KPbSnCl5 [C2/c] by r²SCAN+rVV10 -> ⟨q_Bader⟩(K) 0.88 e, ⟨q_Bader⟩(Pb) 1.32 e, ⟨q_Bader⟩(Sn) 1.30 e, ⟨q_Bader⟩(Cl) -0.70 e
C6H3Li2N3O7 [P2_1] by r²SCAN+rVV10 -> rate of change of the band gap with pressure -6.9 meV/GPa, theoretical band gap volume deformation potential 0.14 eV, bulk modulus 19.7 GPa
CaPtGeO6 [P-31c] by r2SCAN -> modulus of the Pt atomic spin moment with SO coupling 0.44 μB, modulus of the O atomic spin moment with SO coupling 0.18 μB
Rb2TiPoSe2 [C2/m] by r²SCAN+rVV10 -> theoretical minimum direct band gap with spin-orbit coupling 0.65 eV